First-principles data

* B₂CO in Pmn2₁: r2SCAN total magnetic moment per atom 0.0 μ_B/atom
* SnCoNiO₅ in P1̄: r2SCAN+U+rVV10 mean atomic volume 10 Å3/atom
* Y6O8(O2) in C2/m: r2SCAN mean atomic volume 13 Å3/atom
* VSc₂CoN₄ in P2₁/c: r2SCAN theoretical density 5.43 g/cm^3, decomposition energy (negative if stable) 94 meV atom⁻¹, E_coh 5.91 eV atom⁻¹, density of states at the Fermi level 0.03 per eV per atom
* Mn₄LuSi₃ in Cmcm: r2SCAN (remark: the magnetic order is undecided) total magnetic moment per atom 1.3 μ_B/atom
* Au₅NiCaAs₃ in I4mm: r2SCAN E_f -0.2 eV atom⁻¹
* TeSeO in P21: r2SCAN+rVV10 E_f -0.5 eV atom⁻¹
* Cu₄Pd₂Co₃H₅ in I4/mmm: r2SCAN maximum local magnetic moment 1.60 μB, Js 0.00 T, absolute spin polarisation at the Fermi level 0.00 %, energy of the lowest non-ferromagnetic order relative to the ferromagnetic state -117 meV per magnetic atom
* Y₂Ge₃N₄ in Pma2: r2SCAN computed Eg^dir 0.62 eV
* Be₃Mn in P4̄m2: PBEsol+DMFT at 600 K with a fixed double counting, paramagnetic DMFT gap in the paramagnetic phase 0.0 eV, DFT+DMFT mass enhancement factor 3.09, electronic specific heat coefficient γ per formula unit from dynamical mean-field theory 20.4 mJ/(mol K²), largest single-axis instantaneous local moment from dynamical mean-field theory 2.47 μB, largest persistent on-site moment along one axis in the paramagnetic DMFT solution 1.71 μB
* Al₂YLaO₆ in Imm2: r2SCAN mean atomic volume 11 Å3/atom
* MoFe₂O₆ in R3m: r2SCAN spin-spiral stabilization energy relative to the most stable collinear configuration 8.1 meV per magnetic atom, magnitude of the spin-spiral wave vector q 369 ° per nm, spin-spiral period 10 Å, deviation from collinearity of the nearest mutually rotated spins in the spin spiral 61 degrees
* Ta₂Mg₂O₅ in Im3̄m: r2SCAN computed bandgap 0.0 eV
* ScBO3 in P-1: r2SCAN computed Eg^dir 4.58 eV
* Be4As2S in P3m1: diffusion Monte Carlo on cohesion (with LDA's fixed nodes) cohesive energy E_coh from diffusion quantum Monte Carlo 3.57 eV atom⁻¹
* CoTa₃B₄ in C2/m: r2SCAN theoretical density 12.91 g/cm^3, decomposition energy (negative if stable) 38 meV atom⁻¹, E_coh 7.39 eV atom⁻¹, density of states at the Fermi level 0.29 per eV per atom